HSE06 hybrid DFT predicts that a neutral Sn vacancy (site 2 of 2) in PdAgCu4Sn2 (Pm) (32-atom cell) has a density of states within about 0.4 eV of the Fermi energy of 0.255 states/eV per atom. optPBE-vdW predicts that InZnAuSc (F$\bar{4}$3m) has a density of states within about 0.4 eV of the Fermi energy of 0.362 states/eV per atom. AM05 predicts that Al substituting for Ni (site 2 of 5) in Mn2CoPtNi8 (P2/m) (6.25% Al) has a density of states within about 0.4 eV of the Fermi energy of 1.349 states/eV per atom, a degree of spin polarisation around E$_F$ of -16.36 %, a net spin magnetic moment per cell of 23.52 Bohr magnetons and a maximum local spin moment of 3.161 Bohr magnetons. r2SCAN meta-GGA predicts that W substituting for Pu in PuSe (Fm-3m) (1 in 16) has a density of states within about 0.4 eV of the Fermi energy of 1.535 states/eV per atom, a degree of spin polarisation around E$_F$ of 87.74 %, a net spin magnetic moment per cell of 87.35 Bohr magnetons and a maximum local spin moment of 5.288 Bohr magnetons. DFT (PBEsol) gives $\mathrm{Ag_{Ge}}$ in L12 Fe$_3$Ge (Ag doping level: 25%) a density of states within about 0.4 eV of the Fermi energy of 0.693 states/eV per atom, a degree of spin polarisation around E$_F$ of -31.13 %, a net spin magnetic moment per cell of 27.32 Bohr magnetons and a maximum local spin moment of 2.327 Bohr magnetons. r2SCAN meta-GGA gives Pt$_2$Ni$_2$Rh$_3$ (Cmcm) a density of states within about 0.4 eV of the Fermi energy of 1.132 states/eV per atom, a degree of spin polarisation around E$_F$ of -21.78 % and a maximum local spin moment of 0.987 Bohr magnetons. r2SCAN meta-GGA gives $\mathrm{Ga_{Li}}^{0}$ in full-Heusler Ga$_2$IrLi (32 atoms/cell) a density of states within about 0.4 eV of the Fermi energy of 0.381 states/eV per atom. HSE06 hybrid DFT gives Si substituting for Ir in NbIr3 (Pm-3m) (1 in 24) a density of states within about 0.4 eV of the Fermi energy of 0.259 states/eV per atom. DFT (PBEsol) predicts that Ga$_4$AuAg$_2$Sr (I4/mmm) has a density of states within about 0.4 eV of the Fermi energy of 0.390 states/eV per atom and an excess enthalpy over a mechanical mixture of P4/mmm SrAg$_3$Ga$_4$ and P4/mmm SrAu$_3$Ga$_4$ of -0.655 meV atom⁻¹. r2SCAN+SOC gives $\mathrm{Au_{Mg}}$ (site 3 of 3) in In$_4$Mg$_9$ (I4/m) (1/27 substitution) a density of states within about 0.4 eV of the Fermi energy of 0.357 states/eV per atom. DFT (PBEsol) predicts that $\mathrm{Bi_{Pt}}$ in PtCuF$_6$ (R$\bar{3}$) (1/4 substitution) has a density of states within about 0.4 eV of the Fermi energy of 0.376 states/eV per atom, a degree of spin polarisation around E$_F$ of -49.83 %, a net spin magnetic moment per cell of 4.996 Bohr magnetons and a maximum local spin moment of 0.773 Bohr magnetons. HSE06 hybrid DFT predicts that Pd substituting for Al (next to 8 Al and 4 Rh) in Rh2Al5 (P63/mmc) (1 in 20) has a density of states within about 0.4 eV of the Fermi energy of 0.255 states/eV per atom. DFT (PBEsol) gives TiB (Cmcm) (remark: doubtful: it relaxed to a cell whose proportions differ from the given one's by over 8%) a density of states within about 0.4 eV of the Fermi energy of 0.577 states/eV per atom. DFT (PBEsol) gives Na$_3$B$_{20}$ (Cmmm) a density of states within about 0.4 eV of the Fermi energy of 0.094 states/eV per atom. r2SCAN+SOC gives a neutral He interstitial in Ta4CoSi (P4/mcc) (24-atom cell) a density of states within about 0.4 eV of the Fermi energy of 0.636 states/eV per atom. DFT-LDA gives $\mathrm{Re_{Ta}}$ in cubic Laves phase Cr$_2$Ta (1/8 substitution) a density of states within about 0.4 eV of the Fermi energy of 1.165 states/eV per atom. r2SCAN meta-GGA predicts that $\mathrm{Ga_{Zn}}$ in Zn$_2$Pt$_3$Mg$_3$ (P6$_3$/mcm) (1/8 substitution) has a density of states within about 0.4 eV of the Fermi energy of 0.346 states/eV per atom. r2SCAN+SOC gives $\mathrm{Mg_{Pt}}$ in L1₁-ordered CuPt (1/16 substitution) a density of states within about 0.4 eV of the Fermi energy of 0.469 states/eV per atom. r2SCAN meta-GGA gives $\mathrm{Hf_{Ta}}$ in W$_7$Ta (Pm$\bar{3}$) (1/8 substitution) (remark: doubtful) a density of states within about 0.4 eV of the Fermi energy of 0.489 states/eV per atom. HISS predicts that $\mathrm{As_{N}}$ (site 5 of 7) in VTi$_7$CN$_7$ (R3m) (As doping level: 14.3%) has a density of states within about 0.4 eV of the Fermi energy of 0.366 states/eV per atom. HSE06 hybrid DFT gives a neutral Co-on-V antisite in V6RhCo (Pm-3) (32-atom cell) a density of states within about 0.4 eV of the Fermi energy of 0.576 states/eV per atom. DFT-LDA gives Zr$_2$HfN (C2/m) a density of states within about 0.4 eV of the Fermi energy of 0.621 states/eV per atom. vdW-DF-cx gives $\mathrm{Zn_{Sn}}$ (site 2 of 3) in Sn$_3$GaLa$_4$ (Pmm2) (1/12 substitution) a density of states within about 0.4 eV of the Fermi energy of 0.944 states/eV per atom. HSE06 hybrid DFT predicts that a neutral Hf-on-Nb antisite (next to 4 C and 2 N) in Hf4Nb2C3N3 (P2/m) (24-atom cell) has a density of states within about 0.4 eV of the Fermi energy of 0.240 states/eV per atom. vdW-DF3-opt2 predicts that $\mathrm{Nb_{V}}$ (14-fold site) in CrV$_3$ (P4/mmm) (1/24 substitution) has a density of states within about 0.4 eV of the Fermi energy of 1.354 states/eV per atom. DFT (PBEsol) gives $\mathrm{Ga_{Pt}}$ in B20 AlPt (1/16 substitution) a density of states within about 0.4 eV of the Fermi energy of 0.202 states/eV per atom. r2SCAN meta-GGA predicts that the (001) surface of RhTa (Pmma) (9.6-Å-thick slab) has a density of states within about 0.4 eV of the Fermi energy of 0.883 states/eV per atom. HSE06 hybrid DFT gives Si substituting for Ge (3-fold site) in La3Co2Ge4 (C2/m) (1 in 12) a density of states within about 0.4 eV of the Fermi energy of 0.355 states/eV per atom. GAM predicts that Ni$_2$TiHf$_2$ (C2/m) has a density of states within about 0.4 eV of the Fermi energy of 1.162 states/eV per atom. OFR2 predicts that SnPt7Al4 (Cm) (middle pair) has a density of states within about 0.4 eV of the Fermi energy of 0.324 states/eV per atom. r2SCAN+SOC predicts that TaPd6Zn (P4/mmm) has a density of states within about 0.4 eV of the Fermi energy of 0.429 states/eV per atom. HSE06 hybrid DFT gives $\mathrm{N_{i}}^{0}$ in CoMg (Fd$\bar{3}$m) (24 atoms/cell) a density of states within about 0.4 eV of the Fermi energy of 0.276 states/eV per atom, a degree of spin polarisation around E$_F$ of -8.45 % and a maximum local spin moment of 2.158 Bohr magnetons.